r2SCAN meta-GGA gives TiNbO4 in I-4m2 (+0.8% uniaxial strain along [110]) a ⟨ε_⊥⟩ of -0.356 %.

DFT (PBE) gives Ba1 Hf2 O6 Sr1 in P4/mmm, #123 (+1% uniaxial strain along [010]) a ⟨ε_⊥⟩ of -0.247 %.

DFT (PBEsol) gives ordered Sn0.2Si0.8C in P3m1, #156 (+2% uniaxial strain along [0001]) a ⟨ε_⊥⟩ of -0.212 %.

DFT (PBE) predicts that 2H-germanium (+3% uniaxial strain along [11-20]) has a ⟨ε_⊥⟩ of -0.500 %.

DFT (PBE) gives C1 Nb1 Ta1 in P3m1, #156 (+1.2% uniaxial strain along [1-100]) a ⟨ε_⊥⟩ of -0.317 %.

DFT (PBEsol) predicts that La1 O4 Pb1 Sc1 in I4mm, #107 (+1.5% uniaxial strain along [001]) has a ⟨ε_⊥⟩ of -0.621 %.

PBE+D3(BJ) gives S4 Sn1 Ti1 in P3m1, #156 (-0.75% uniaxial strain along [11-20]) a ⟨ε_⊥⟩ of 0.166 %.

DFT (PBE) predicts that O2 Sc2 Te1 in I4/mmm, #139 (-2% uniaxial strain along [001]) has a ⟨ε_⊥⟩ of 0.309 %.